DFT results

We ran DFT (PBEsol) on MgScZr in P4/nmm and found that its basal-plane ρλ is 13.91 10⁻¹⁶ Ω m², its ρ × λ parallel to the c axis is 40.65 10⁻¹⁶ Ω m², its Poisson's ratio ν_H in the Hill approximation is 0.262, its polycrystalline longitudinal sound velocity is 5.165 km s⁻¹, its S-wave velocity of the polycrystalline material is 2.935 km s⁻¹ and its θ_D from elastic constants is 343.7 K.

When GaSc₂C in R3m (at the lattice parameters of Ti₂GaC) is calculated with DFT (r2SCAN), the basal-plane ρλ is 12.08 10⁻¹⁶ Ω m² and the ρ × λ parallel to the c axis is 19.95 10⁻¹⁶ Ω m².

When Si₃C in R3m is calculated with DFT (r2SCAN) (remark: doubtful: the k-mesh, or the interpolation on it, may be too coarse), the basal-plane ρλ is 24.21 10⁻¹⁶ Ω m² and the ρ × λ parallel to the c axis is 40.15 10⁻¹⁶ Ω m².

When RuB in I4₁md is calculated with DFT (PBEsol), the basal-plane ρλ is 9.447 10⁻¹⁶ Ω m² and the ρ × λ parallel to the c axis is 9.884 10⁻¹⁶ Ω m².

We ran DFT (PBEsol) on Cu₃Ni₂Zr in P6/mmm (at the lattice parameters of ZrNi₂Zn₃) and found that its basal-plane ρλ is 19.53 10⁻¹⁶ Ω m² and its ρ × λ parallel to the c axis is 8.510 10⁻¹⁶ Ω m².

When RuMoBaAs₂ in I4̄m2 is calculated with DFT (PBEsol), the basal-plane ρλ is 11.91 10⁻¹⁶ Ω m², the ρ × λ parallel to the c axis is 66.57 10⁻¹⁶ Ω m², the Poisson's ratio ν_H in the Hill approximation is 0.376, the polycrystalline longitudinal sound velocity is 3.896 km s⁻¹, the S-wave velocity of the polycrystalline material is 1.740 km s⁻¹ and the θ_D from elastic constants is 210.9 K.

When ScYB₄ in P6/mmm is calculated with DFT (PBEsol), the basal-plane ρλ is 9.850 10⁻¹⁶ Ω m², the ρ × λ parallel to the c axis is 12.48 10⁻¹⁶ Ω m², the Poisson's ratio ν_H in the Hill approximation is 0.132, the polycrystalline longitudinal sound velocity is 9.678 km s⁻¹, the S-wave velocity of the polycrystalline material is 6.304 km s⁻¹ and the θ_D from elastic constants is 931.3 K.

When RuTi₃ in P4/mmm is calculated with DFT (PBEsol), the basal-plane ρλ is 6.967 10⁻¹⁶ Ω m² and the ρ × λ parallel to the c axis is 11.29 10⁻¹⁶ Ω m².

We ran DFT (r2SCAN) on AlGa₂Ti in I4̄m2 and found that its basal-plane ρλ is 13.74 10⁻¹⁶ Ω m² and its ρ × λ parallel to the c axis is 15.57 10⁻¹⁶ Ω m².

We ran DFT (PBEsol) on Cu₃IrPt₂ in P4/mmm and found that its basal-plane ρλ is 5.333 10⁻¹⁶ Ω m², its ρ × λ parallel to the c axis is 10.00 10⁻¹⁶ Ω m², its Poisson's ratio ν_H in the Hill approximation is 0.359, its polycrystalline longitudinal sound velocity is 4.554 km s⁻¹, its S-wave velocity of the polycrystalline material is 2.138 km s⁻¹ and its θ_D from elastic constants is 303.7 K.

When AgPtLa₂ in P4/mmm is calculated with DFT (r2SCAN), the basal-plane ρλ is 9.345 10⁻¹⁶ Ω m² and the ρ × λ parallel to the c axis is 11.12 10⁻¹⁶ Ω m².

When Co₂NiGe₂ in P3m1 is calculated with DFT (PBEsol), the basal-plane ρλ is 8.593 10⁻¹⁶ Ω m², the ρ × λ parallel to the c axis is 18.79 10⁻¹⁶ Ω m², the Poisson's ratio ν_H in the Hill approximation is 0.329, the polycrystalline longitudinal sound velocity is 5.832 km s⁻¹, the S-wave velocity of the polycrystalline material is 2.942 km s⁻¹ and the θ_D from elastic constants is 423.5 K.

We ran DFT (PBEsol) on Ru₂LaSrGe₂ in P4mm and found that its basal-plane ρλ is 22.36 10⁻¹⁶ Ω m², its ρ × λ parallel to the c axis is 16.02 10⁻¹⁶ Ω m², its Poisson's ratio ν_H in the Hill approximation is 0.249, its polycrystalline longitudinal sound velocity is 3.888 km s⁻¹, its S-wave velocity of the polycrystalline material is 2.246 km s⁻¹ and its θ_D from elastic constants is 265.1 K.

When ordered Hf₀.₂₅Ti₀.₇₅ in P4/mmm is calculated with DFT (PBEsol), the basal-plane ρλ is 5.658 10⁻¹⁶ Ω m² and the ρ × λ parallel to the c axis is 5.721 10⁻¹⁶ Ω m².

When Sn₂Ca₂AsP in P4mm is calculated with DFT (PBEsol), the basal-plane ρλ is 18.78 10⁻¹⁶ Ω m², the ρ × λ parallel to the c axis is 69.70 10⁻¹⁶ Ω m², the Poisson's ratio ν_H in the Hill approximation is 0.259, the polycrystalline longitudinal sound velocity is 4.327 km s⁻¹, the S-wave velocity of the polycrystalline material is 2.469 km s⁻¹ and the θ_D from elastic constants is 277.1 K.

We ran DFT (PBEsol) on PtCuTiMg in I4̄m2 (at the lattice parameters of MgTiIrPt) and found that its basal-plane ρλ is 11.37 10⁻¹⁶ Ω m² and its ρ × λ parallel to the c axis is 16.02 10⁻¹⁶ Ω m².